When the etch step (*O)SiF3 + CH3F(g) → *OCH3 + SiF4(g) (CH3F breaking the last Si-O back bond; once the site has reacted with 2 HF) on amorphous SiO2 with 4.1 F per nm² (at the Si that starts bonded to F at 1.56, F at 1.57, F at 1.57 and O at 1.60 Å, whose 1.60 Å bond breaks, 1.45 nm² cell) is calculated with HSE06-D3(BJ)//r2SCAN+rVV10 (remark: one edge is a state of the slab's back; one patch of a glass that a learned potential made; one site of one small amorphous model; the surface is metastable, as it has a lower form), the vacuum-referenced energy of the slab's lowest unoccupied state after reaction and desorption of any volatile product is -1.92 eV.
When the etch step (*Si)2Si(OH)2 + H2O(g) + H2O(g) → (*Si)Si(OH)3 + *SiH + H2O(g) (H2O breaking the Si-Si back bond, with a second H2O as the proton's relay; once the site has reacted with 1 H2O) on hydrogen-passivated Si₀.₅Ge₀.₅(100)-2×1 surface with a single H bonded to every dimer atom (scission of the 2.36 Å bond at the Si center initially coordinated by O (1.64 Å), O (1.65 Å), Si (2.36 Å) and Si (2.36 Å), 1.22 nm² cell) is calculated with r2SCAN+rVV10 (remark: its k-points omit Γ, so the gap may be too wide; one random arrangement of the alloy), the vacuum-referenced energy of the slab's lowest unoccupied state after reaction and desorption of any volatile product is -3.34 eV.
We ran HSE06-D3(BJ)//r2SCAN+rVV10 on the etch step *Ga + *NH + HF(g) + H2O(g) → *Ga-F + *NH-H + H2O(g) (HF splitting its H-F bond over Ga and NH, with H2O as the proton's relay) on GaN(101̄0) with each topmost Ga capped by one NH₂ and each topmost N by one H (0.99 nm² slab model) and found that its vacuum-referenced energy of the slab's lowest unoccupied state after reaction and desorption of any volatile product is -2.53 eV.
When the reaction N-H* + Ti(OMe)4 → N-Ti(OMe)3* + MeOH (first ligand exchange) on (0001)-oriented beta-Si₃N₄ with surface concentrations of 6.0 NH₂/nm2 and 6.0 NH/nm2 (lateral cell size 1.50 nm²) is calculated with HSE06-D3(BJ)//r2SCAN+rVV10, the vacuum-referenced LUMO level of the slab after the step and desorption of any gaseous product is -1.16 eV.
When the reaction Si-H* + AlMe2Cl → Si-Me* + AlHMeCl (ligand's swap with surface hydrogen) on Si(100)-(2×1), with one H on each dimer atom (1.18 nm² cell) is calculated with HSE06-D3(BJ)//r2SCAN+rVV10 (remark: its k-points omit Γ, so the gap may be too wide), the vacuum-referenced LUMO level of the slab after the step and desorption of any gaseous product is -3.22 eV.
When the etch step (*Ge)SiH2(OH) + HF(g) → *GeH + SiH2F(OH)(g) (HF breaking the last Si-Ge back bond) on hydrogen-terminated germanium (111) with one Ge-H bond per top-layer atom (1.25 nm² slab model) is calculated with r2SCAN+rVV10 (remark: its k-points omit Γ, so the gap may be too wide), the vacuum-referenced energy of the slab's lowest unoccupied state after reaction and desorption of any volatile product is -3.20 eV.
When the reaction O-H* + O-Al(acac)2* → (O)2Al(acac)* + Hacac (later ligand exchange; following O-H* + Al(acac)3 → O-Al(acac)2* + Hacac; the grafted Al is bonded to one O and two OH of the surface) on hydroxylated α-phase Al₂O₃(0001) at 15.3 bridging OH per nm² (lateral cell size 1.37 nm²) is calculated with HSE06-D3(BJ)//r2SCAN+rVV10, the vacuum-referenced LUMO level of the slab after the step and desorption of any gaseous product is -1.68 eV.